1. Ge2Si [No. 164], +1.5% biaxial strain in the (0001) plane, other dimensions held: GFN1-xTB (tight binding) energy relative to the unstrained cell 5.536 meV/atom, mean in-plane stress, positive in tension 2.418 GPa
2. AgGaSe2 [No. 115], +0.8% uniaxial strain along [110]: MS0 energy relative to the unstrained cell 0.283 meV/atom, uniaxial stress, positive in tension 0.356 GPa
3. trigonal AgC2N3, +2.25% shear strain between [0001] and [11-20]: TM energy relative to the unstrained cell 0.078 meV/atom, shear stress 0.082 GPa
4. KNaNb2O6 [No. 6], -2.25% biaxial strain in the (001) plane: SevenNet-0 (machine-learned potential) (remark: doubtful) energy relative to the unstrained cell 5.833 meV/atom, mean in-plane stress, positive in tension -2.827 GPa
5. Hg2Cd2Se3Te [No. 6], +0.75% biaxial strain in the (100) plane: PET-OMAD-S+D3(BJ) (machine-learned potential) energy relative to the unstrained cell 0.771 meV/atom, mean in-plane stress, positive in tension 0.579 GPa
6. Au3Ag2In [P-6m2], +1.5% shear strain between [11-20] and [0001]: PET-OMAD-S (machine-learned potential) energy relative to the unstrained cell 0.332 meV/atom, shear stress 0.478 GPa
7. Cd4S3Se [No. 139], -2% uniaxial strain along [100]: r²SCAN-L energy relative to the unstrained cell 4.279 meV/atom, uniaxial stress, positive in tension -2.307 GPa
8. trigonal LiNbO3, -0.5% biaxial strain in the (11-20) plane: r²SCAN energy relative to the unstrained cell 0.418 meV/atom, mean in-plane stress, positive in tension -1.278 GPa
9. KSrRhH6 [No. 216], +3% biaxial strain in the (110) plane, other dimensions held: r²SCAN+D3(BJ)-ATM energy relative to the unstrained cell 5.918 meV/atom, mean in-plane stress, positive in tension 2.345 GPa
10. BaCuSn3 [No. 107], +1% biaxial strain in the (100) plane, other dimensions held: MACE-MPA-0 (machine-learned potential) energy relative to the unstrained cell 1.711 meV/atom, mean in-plane stress, positive in tension 0.959 GPa
11. LiVCoAl [No. 216], +2.4% biaxial strain in the (001) plane, other dimensions held: PBEsol energy relative to the unstrained cell 13.97 meV/atom, mean in-plane stress, positive in tension 7.600 GPa
12. Au2ZnSiS4 [No. 31], -3.6% biaxial strain in the (001) plane: r²SCAN energy relative to the unstrained cell 9.408 meV/atom, mean in-plane stress, positive in tension -2.128 GPa
13. Li2Ba2ZrS5 [No. 12], -1% biaxial strain in the (001) plane: PET-MAD-S 1.6 (machine-learned potential) energy relative to the unstrained cell 1.613 meV/atom, mean in-plane stress, positive in tension -1.081 GPa
14. SrMg2InSn [No. 107], +1.8% shear strain between [110] and [001]: PET-OMAD-S (machine-learned potential) energy relative to the unstrained cell 0.768 meV/atom, shear stress 0.489 GPa
15. Al3Ga2Sb2As3 [No. 8], -1% biaxial strain in the (001) plane: r²SCAN energy relative to the unstrained cell 2.002 meV/atom, mean in-plane stress, positive in tension -1.287 GPa
16. Ti3Si4C7 [No. 160], +2% biaxial strain in the (10-10) plane, other dimensions held: PBEsol energy relative to the unstrained cell 13.12 meV/atom, mean in-plane stress, positive in tension 8.862 GPa